Calculated properties

We ran GGA-PBE on ordered TaSi0.5Ge0.5 in Pmmm (external pressure of 3 GPa) and found that its cell length a is 3.562 angstrom, its lattice parameter b is 3.827 angstrom, its lattice parameter c is 4.742 angstrom, its calculated density is 11.88 g/cc, its mean nearest-neighbour (NN) spacing is 2.614 angstrom and its shortest Ge–neighbor distance in the first coordination shell is 2.614 angstrom. When HfZrW2Mo2 in Imm2 is calculated with GGA-PBEsol, the cell length a is 5.306 angstrom, the lattice parameter b is 5.356 angstrom, the lattice parameter c is 7.538 angstrom, the calculated density is 12.86 g/cc and the mean nearest-neighbour (NN) spacing is 2.812 angstrom. When Mg3CdZn2O6 in Cm (under biaxial strain of +1.2% in the (001) plane) is calculated with GGA-PBEsol, the cell length a is 17.48 angstrom, the lattice parameter b is 3.348 angstrom, the lattice parameter c is 5.172 angstrom, the calculated density is 4.521 g/cc, the mean nearest-neighbour (NN) spacing is 1.991 angstrom and the shortest Mg–neighbor distance in the first coordination shell is 1.943 angstrom. When ordered MnS0.5Se0.5 in P-6m2 ([1-100] axis strained uniaxially by +2%) is calculated with GGA-PBEsol, the cell length a is 3.566 angstrom, the lattice parameter c is 5.929 angstrom, the calculated density is 5.680 g/cc, the mean nearest-neighbour (NN) spacing is 2.494 angstrom, the shortest Se–neighbor distance in the first coordination shell is 2.578 angstrom and the first-shell Se bond distance (max.) is 2.595 angstrom.